Compound	Theory	Remark	log10 of the forward rate constant in s⁻¹ at 200 °C	log10 of the forward rate constant in s⁻¹ at 300 °C	log10 of the forward rate constant in s⁻¹ at 400 °C	log₁₀(k_−1/s⁻¹), reverse step, per site with θ = 1 for each reacting adsorbate, T = 300 °C	log10 of the reaction probability per gas-surface collision at 300 °C
breakdown of Al(C$_2$H$_5$)F$_2$ already adsorbed on Al/Ir-terminated IrAl(110) into AlF$_2$* and C$_2$H$_5$*	harmonic transition-state theory on rev-vdW-DF2	this method missed its lab check on barriers; the saddle has no imaginary mode on a rigid slab; an earlier saddle may be higher	10.5	10.8	11.0	8.7	0.0